Computed values

Q: What does LAK on r2SCAN geometries give for an O atom (bonded to 2 Ga and 1 Zn; to 2 Ga and 2 Zn without the defect; 2.62 Å from the defect) at an O vacancy (charge +2; the missing O was bonded to 1 In, 1 Ga and 2 Zn; nearest metals Zn at 2.2 Å, Zn at 2.4 Å, Ga at 2.5 Å, In at 2.6 Å and Ga at 3.5 Å) in amorphous InGaZnO4 (a-InGaZnO4) (remark: such values missed their lab check; a learned potential made the glass)?
A: The ¹⁷O NMR quadrupolar coupling parameter C_Q is 3.24 MHz.

Q: What does LAK on r2SCAN geometries give for an O atom (bonded to 1 In and 3 Zn; 2.74 Å from the defect) at an O vacancy holding one H (charge -1; as H on metal; the missing O was bonded to 4 Zn; nearest metals Zn at 1.8 Å, Zn at 1.8 Å, Zn at 2.0 Å, Zn at 2.1 Å and Zn at 2.9 Å) in indium zinc oxide (amorphous, 1 In per 2 Zn) (remark: such values missed their lab check; a learned potential made the glass; it may ionize in a larger cell; metals trap two of the electrons, and in HSE06 such forms are almost never as stable as charge +1)?
A: The ¹⁷O NMR quadrupolar coupling parameter C_Q is 1.31 MHz.

Task: estimate the CCSD(T)//ωB97X-D3(BJ) result for the gas-phase dissociative ionization e⁻ + Zr(OMe)4 → Zr(OMe)3⁺ + OCH3 + 2 e⁻ (remark: not checked against measurements).
Answer: thermochemical reaction threshold ΔE(0 K) 10.82 eV

Q: What does r2SCAN on r2SCAN+rVV10 geometries give for one Ne atom in amorphous Al2SiO5 (at one cell's bottleneck, in a ring of 4 Al, 2 Si and 6 O atoms, centred 1.43 Å from the nearest atom of the undisturbed glass, closest contact Ne to O 2.23 Å) (remark: not checked against measurements; a learned potential made the glass; counted from a lower form of the glass)?
A: The diffusion activation energy ED (maximum along the most favourable pathway through the glass, measured from the most stable site) is 1.85 eV.